Computed values

| crystal | case | functional | shortest Si–Si bond length [Å] | d_max(Si–Si) [Å] | Si–O bond length to the adsorbate [Å] |
|---|---|---|---|---|---|
| bare Si(100), with buckled dimers (p(2×2)) | surface Si atom (bonded to 3 Si, and to O of the adsorbate; 0.5 Å below the adsorbate-free surface's top heavy atom) beside intact adsorbed MeOH, coverage 0.85 per nm² | r2SCAN+rVV10 | 2.35 | 2.39 | 1.90 |